Computed values

We ran r2SCAN molecular dynamics on the P primary knock-on atom (PKA) in cubic GaP [F-43m, No. 216] (bonded to 4 Ga, 144-atom cell at 0 K, kicked along [0.75 0.4 1], 54° from pointing at a bonded neighbour, on a line that passes 1.3 Å from the P atom 3.6 Å ahead, one trajectory after a recoil of 14.3 eV) and found that its recoil atom kinetic energy after 40.03 fs is 3.25 eV, its recoil atom kinetic energy after 59.93 fs is 1.87 eV, its recoil atom kinetic energy after 89.48 fs is 0.59 eV, its recoil atom kinetic energy after 130.52 fs is 1.12 eV, its recoil atom kinetic energy after 196.71 fs is 0.28 eV and its recoil atom kinetic energy after 290.14 fs is 0.30 eV. When the O primary knock-on atom (PKA) in HfO2 (monoclinic baddeleyite structure, axes a < b < c, β = 99°, bonded to 4 Hf, 192-atom cell at 0 K, kicked along [-0.2 -0.29 -1], 33° from pointing at a bonded neighbour, on a line that passes 0.9 Å from the O atom 2.5 Å ahead, one trajectory after a recoil of 42.8 eV) is calculated with r2SCAN molecular dynamics, the recoil atom kinetic energy after 313.28 fs is 0.01 eV, the recoil atom kinetic energy after 469.72 fs is 0.05 eV and the recoil atom kinetic energy after 702.22 fs is 0.01 eV. When a recoiling Mg atom in MgO [Fm-3m] (bonded to 6 O, 184-atom cell at 0 K, kicked along [-1 0.09 0.76], 37° from pointing at a bonded neighbour, on a line that passes 0.5 Å from the Mg atom 2.9 Å ahead, one trajectory after a recoil of 74 eV) is calculated with r2SCAN molecular dynamics, the recoil atom kinetic energy after 3.25 fs is 69.05 eV, the recoil atom kinetic energy after 4.67 fs is 63.21 eV, the recoil atom kinetic energy after 7.14 fs is 51.35 eV, the recoil atom kinetic energy after 10.48 fs is 15.69 eV, the recoil atom kinetic energy after 15.55 fs is 4.96 eV and the recoil atom kinetic energy after 22.49 fs is 1.36 eV. When a recoiling Si atom in SiO2 (α-quartz structure, bonded to 4 O, 180-atom cell at 0 K, kicked along [0.27 -1 0.73 -0.64], 49° from pointing at a bonded neighbour, on a line that passes 1.2 Å from the O atom 3.3 Å ahead, one trajectory after a recoil of 35.7 eV) is calculated with r2SCAN molecular dynamics, the recoil atom kinetic energy after 3.59 fs is 30.44 eV, the recoil atom kinetic energy after 5.07 fs is 27.59 eV, the recoil atom kinetic energy after 7.4 fs is 24.89 eV, the recoil atom kinetic energy after 10.76 fs is 21.83 eV, the recoil atom kinetic energy after 16.24 fs is 16.26 eV and the recoil atom kinetic energy after 24.93 fs is 9.68 eV. We ran r2SCAN molecular dynamics on a recoiling Si atom in Si3N4 (β-Si3N4 structure, bonded to 4 N, 182-atom cell at 0 K, kicked along [-0.54 0.06 0.49 -1], 34° from pointing at a bonded neighbour, on a line that passes 0.3 Å from the Si atom 3.0 Å ahead, one trajectory after a recoil of 97.2 eV) and found that its recoil atom kinetic energy after 36.7 fs is 3.68 eV, its recoil atom kinetic energy after 55.52 fs is 0.15 eV, its recoil atom kinetic energy after 82.2 fs is 0.76 eV, its recoil atom kinetic energy after 123.4 fs is 1.10 eV, its recoil atom kinetic energy after 184.29 fs is 0.50 eV and its recoil atom kinetic energy after 275.06 fs is 0.80 eV.